DFT results

Calculations on S on Si's site next to interstitial H in diamond cubic Si (Fd-3m) (charge 0, spin 1/2, about C3v symmetry, nucleus: Si with 4 Si at 2.35 to 2.36 Å, 5.88 Å from the atom with the most spin, mean of 3 alike) with HSE06 (remark: the cell is far too small for this state; the isotropic part lacks core polarization) yield an isotropic part of the ²⁹Si hyperfine tensor of -18.2 MHz and an axial spin-dipolar term b of the ²⁹Si A-tensor (A∥ = a_iso + 2b) of -0.32 MHz.

With DD-PBE0 on HSE06 geometries, we obtain for B on Si's site next to C on Si's site in 4H-SiC (P63mc) (4H polytype, charge 0, spin 1/2, on the quasi-cubic site of Si and the quasi-cubic site of Si, about C1 symmetry, nucleus: Si with 4 C at 1.87 to 1.90 Å, 1.9 Å from the atom with the most spin) (remark: the isotropic part lacks core polarization) an isotropic part of the ²⁹Si hyperfine tensor of 30.2 MHz and an axial spin-dipolar term b of the ²⁹Si A-tensor (A∥ = a_iso + 2b) of 0.57 MHz.